DFT results

Task: estimate the GGA-PBEsol result for a (010) slab of Pd3Co3Fe [Imm2] (8.9 Å film).
Answer: mean nearest-neighbour distance 2.473 Å, extent of the slab's atomic coordinates along the surface normal 7.371 Å and minimum atomic pair distance r_min 2.315 Å

Task: estimate the r²SCAN result for a neutral H interstitial defect in MoTa3Si2 [Fmm2] (36-atom cell, from the pure elements).
Answer: formation energy -0.2 eV

Q: What does HSE06+D3(BJ) give for a two-dimensional structure of Sn3Nb2S10 [C2/m] (2 layers)?
A: The ionization energy is 6.0 eV.

Q: What does GGA-PBEsol give for AlAu2Ba6 [Fmmm]?
A: The Debye temperature ΘD from the average sound velocity is 127.5 K.